First-principles data

The reaction SiHCl3(g) → SiHCl2* + Cl* (dissociative adsorption) at two neighbouring rebonded atoms at a step's foot (bare Si and bare Si) on otherwise H-passivated Si(001)-2×1 surface with rebonded SB steps (in-plane supercell area 4.73 nm²) was studied in r2SCAN+rVV10, where its TS distance between the two Si atoms that become bonded equals 2.90 angstrom, its transition-state interatomic distance of the Cl–Si bond made in the reaction equals 3.35 angstrom, its d(Si–Cl) at the TS (bond cleaved) equals 2.07 angstrom and its lower limit of the transition-state imaginary frequency equals 212 cm⁻¹. The reaction SiH2Cl2(g) + H* → SiH2Cl* + HCl(g) (exchange with a surface group; the two bonds swap partners) at a surface Si atom on hydrogen-covered 4H-SiC(0001) (in-plane supercell area 0.98 nm²) was studied in r2SCAN+rVV10, where its TS distance between the two Si atoms that become bonded equals 2.61 angstrom, its transition-state interatomic distance of the Cl–H bond made in the reaction equals 1.68 angstrom, its d(Si–Cl) at the TS (bond cleaved) equals 2.61 angstrom, its d(Si–H) at the TS (bond cleaved) equals 2.09 angstrom and its lower limit of the transition-state imaginary frequency equals 983 cm⁻¹. Within r2SCAN+rVV10, the reaction Si2H6(g) → SiH3* + SiH3* (dissociative adsorption) at the two atoms of one dimer (bare Si and bare Si) on Si(001) 2×1 surface, H-terminated away from the reaction site, with one As atom immediately beneath the site (in-plane supercell area 2.36 nm²) is found to have a Si-Si distance at the transition state (a bond that the reaction forms, shorter of two) of 2.50 Å, a Si-Si distance at the transition state (a bond that the reaction forms, longer of two) of 2.88 Å, a R(Si-Si) in the transition-state geometry, bond broken of 2.47 angstrom and a lower limit of the transition-state imaginary frequency of 258 cm⁻¹.